Computed values

r²SCAN+rVV10 predicts that the reaction Si3H8(g) + H* → SiH3* + Si2H6(g) (exchange with a surface group; the molecule's Si atom gives one of its own H atoms to the leaving group, and takes the surface's) at a surface Si atom on Si(001)-(2×1)-H surface with the in-plane lattice strained +3.0% from its unstrained value (A = 2.51 nm² per surface cell) (remark: not checked against measurements) has an adsorption energy before reaction (negative if bound) of -0.45 eV, a reaction energy (from the separated reactants to the separated products) of -0.23 eV, a reaction energy (from the separated reactants to the adsorbed products, before desorption) of -0.48 eV and a desorption energy of the gaseous product of 0.25 eV. rev-vdW-DF2//r²SCAN+rVV10 gives the reaction O-H* + NbCl5 → O-NbCl4* + HCl (first ligand exchange) on (101)-oriented alpha-cristobalite SiO2 with a silanol number of 4.9 OH/nm2 (all single silanols) (in-plane supercell area of 1.63 nm²) (remark: not checked against measurements) an adsorption energy before reaction (negative if bound) of -0.93 eV, a reaction energy (from the separated reactants to the separated products) of -0.43 eV, a reaction energy (from the separated reactants to the separated products, at the best site found) of -0.44 eV, a reaction energy (from the separated reactants to the adsorbed products, before desorption) of -0.85 eV and a desorption energy of the gaseous product of 0.42 eV.